Computed values

Na₂SnSCl₂ (Imm2) by r2SCAN+rVV10 → formation energy -1.5 eV/atom
LiVFe₂Si₂ (P3̄m1) by r²SCAN → formation energy -0.2 eV/atom
NbV3Co4Si4 (P-43m) by r²SCAN → formation energy -0.5 eV/atom
Pr₃Os (Pnma) by r²SCAN → formation energy -0.1 eV/atom
Dy5S4F7 (I4/mmm) by r2SCAN+rVV10 → formation energy -3.7 eV/atom
Cs₅As₆F (P6̄m2) by r2SCAN+rVV10 → formation energy -0.9 eV/atom
TaMo₂S₆ (P6₃/mcm) by r²SCAN → formation energy -1.0 eV/atom
Cs₂TlAs₇ (P2₁2₁2₁) by r2SCAN+rVV10 → formation energy -0.3 eV/atom
Dy₂CdTe₄ (Fd3̄m) by r2SCAN+rVV10 → formation energy -1.3 eV/atom
MgTiMoO₆ (P2₁2₁2) by r2SCANh → formation energy -2.7 eV/atom
Ba₆Ag₂Zn (Fmmm) by r2SCAN+rVV10 → formation energy -0.2 eV/atom
Sr₃TeO₆ (P2₁/c) by r2SCANh → formation energy -2.5 eV/atom